DFT results

| crystal | space group | system | theory | remark | result |
|---|---|---|---|---|---|
| 3C-SiC | - | Si-site Li, charge state -1, 2 unpaired electrons, free-carrier scattering neglected, defect concentration 1 × 10²⁰ cm⁻³ | r²SCAN + T-matrix and Boltzmann transport | this method missed its lab check on dopants that give free carriers; the defect's scattering is probably a little low; leaves out scattering by the defect's spin or reorientation; rough, as its electronic state depends on the k-points | mean phonon-defect scattering rate (2 THz) 0.46 ns⁻¹; mean phonon-defect scattering rate (3 THz) 2.4 ns⁻¹; mean phonon-defect scattering rate (4 THz) 8.3 ns⁻¹; mean phonon-defect scattering rate (6 THz) 51 ns⁻¹; mean phonon-defect scattering rate (8 THz) 140 ns⁻¹; mean phonon-defect scattering rate (12 THz) 100 ns⁻¹ |
| ZnInGaO4 | R3m | In-site Mg, modeled as ordered, q = +1 defects at 1E20/cm³, no phonon scattering by electrons or holes | HSE06 (partly with r²SCAN force constants) + T-matrix and Boltzmann transport | the same calculation in r2SCAN missed its lab check on dopants that give free carriers; the defect's scattering is probably a little low; the real, disordered material conducts heat much less well | mean phonon-defect scattering rate (0.5 THz) 0.054 ns⁻¹; mean phonon-defect scattering rate (2 THz) 15 ns⁻¹ |